{"compound": "AcRu2Ge2", "space_group": "I4/mmm", "system": "elements: metals", "method": "DFT-r2SCAN", "lowest antisite pair formation energy [eV]": 3.77}
{"compound": "Ti4WGe5Sb5(115) surface", "space_group": "Fmmm", "method": "DFT-r2SCAN", "work function [eV]": 4.0}
{"compound": "Y3CoSi3I", "space_group": "R3m", "method": "DFT-r2SCAN", "heat of formation [eV atom⁻¹]": -0.8}
{"compound": "Sr3Y8MnF32", "space_group": "Pm", "method": "r2SCAN0", "remark": "the magnetic order is undecided", "maximum on-site magnetic moment [μ_B]": 4.36, "saturation magnetic polarisation Js [T]": 0.10}
{"compound": "SnMoO4", "space_group": "P213", "method": "DFT-HSE06", "calculated VBM–CBM gap [eV]": 4.0}
{"compound": "ordered In0.5Al0.5Te(112) surface", "space_group": "C2/c", "method": "r2SCAN+rVV10", "remark": "perhaps lowered by a distortion", "surface energy σ [J/m²]": 0.3}
{"compound": "CsCu2TaTe2S2", "space_group": "Ama2", "method": "r2SCAN+rVV10", "heat of formation [eV atom⁻¹]": -0.8}
{"compound": "Bi2O5", "space_group": "C2/c", "system": "non-spin-polarized", "method": "r2SCAN+U", "mass density [g/cm^3]": 8.77, "total DOS at the Fermi energy [per eV per atom]": 0.039}
{"compound": "Cs2BeI4", "space_group": "Pnma", "method": "DFT-HSE06", "calculated VBM–CBM gap [eV]": 5.0}
{"compound": "potassium hexafluoroarsenate", "space_group": "R-3", "method": "DFT-r2SCAN", "net magnetization [μB/atom]": 0.0}
{"compound": "Sc3C2Cl", "space_group": "P-3m1", "method": "DFT-HSE06", "calculated VBM–CBM gap [eV]": 1.3}
{"compound": "Y2ThGeON4", "space_group": "I4/mcm", "method": "DFT-HSE06", "calculated smallest direct gap [eV]": 3.65, "calculated band gap with SOC [eV]": 3.48}
{"compound": "Sr4Ru7P8", "space_group": "P42/mmc", "method": "SCAN", "heat of formation [eV atom⁻¹]": -1.0}
{"compound": "Sc5Ti4N7", "space_group": "P-3m1", "method": "DFT-r2SCAN", "mass density [g/cm^3]": 4.50, "ΔE vs. competing phases [meV atom⁻¹]": 71, "cohesive energy of the solid [eV atom⁻¹]": 6.36, "total DOS at the Fermi energy [per eV per atom]": 0.25}
{"compound": "RbDySe2(10-11) surface", "space_group": "R-3m", "method": "r2SCAN+rVV10", "surface energy σ [J/m²]": 0.6}
{"compound": "Lu2Mg2NiCuBi4", "space_group": "R3m", "method": "HSE06+D3", "heat of formation [eV atom⁻¹]": -0.5}
{"compound": "Ni6PtO8", "space_group": "Fm-3m", "method": "r2SCAN+U", "heat of formation [eV atom⁻¹]": -1.1}
{"compound": "AlZrF7", "space_group": "Cmme", "method": "DFT-r2SCAN", "V/N [Å³/atom]": 11}
{"compound": "Sr4La2Bi2Mg3NiTa2Sb2O24", "space_group": "P-1", "method": "r2SCANh", "V/N [Å³/atom]": 13}
{"compound": "Cu(O2)2", "space_group": "Pnnm", "method": "r2SCAN+U+rVV10", "V/N [Å³/atom]": 10}
{"compound": "ZrNi8InGa6", "space_group": "P4/mmm", "method": "r2SCAN+rVV10", "V/N [Å³/atom]": 13}
{"compound": "Sc2B3C", "space_group": "Cmcm", "method": "DFT-r2SCAN", "V/N [Å³/atom]": 10}
{"compound": "Mg6TiO8", "space_group": "P4332", "method": "DFT-HSE06", "V/N [Å³/atom]": 10}
{"compound": "Cs3BC7(0001) surface", "space_group": "R-3m", "method": "r2SCAN+rVV10", "work function [eV]": 1.9}